DFT results

r2SCAN+D3(BJ) predicts that AgInSbS4 (Imma) has a cell volume per atom of 22.8 Å^3/atom.
v2-sregTM predicts that a Cd$_{\mathrm{Au}}$ center in Zn$_{3}$Au$_{4}$Ti (P4/mmm) (1 in 16) has an average DOS within approximately ±0.4 eV of the Fermi level of 0.506 states/eV per atom.
PET-OMat-S (machine-learned potential) gives a Co$_{\mathrm{Au}}$ center in Au$_{4}$Ti (C2/m) (1 in 24) a substitution energy E$_{sub}$ of 0.39 eV.
MACE-MPA-0 (machine-learned potential) predicts that the (11$\bar{2}$0) surface plane of ZrHfCS (R3m) (10.1 Å film) has a specific surface energy of 1.96 J/m2.